| compound | symmetry | system | theory | result |
|---|---|---|---|---|
| LaYTa2O8 | C2 | -1.6% biaxial strain in the (100) plane | GGA-PBEsol | volume per atom 12.6 Å^3/atom |
| MgMnSeTe | Pm | - | GGA-PBEsol | a 6.869 Å; unit-cell edge length b 3.949 Å; unit-cell edge length c 6.873 Å; density ρ 5.406 g/cm^3; average distance from each atom to its closest neighbor 2.738 Å; lattice angle β of the conventional cell 109.6 degrees |
| Ba3B2As4 | P212121 | biaxially strained by -1% in the (010) plane | GGA-PBEsol | volume per atom 29.8 Å^3/atom |
| LaNaCs2Cl6 | P4/mmm | at a pressure of 6 GPa | TPSS | calculated band gap 4.01 eV |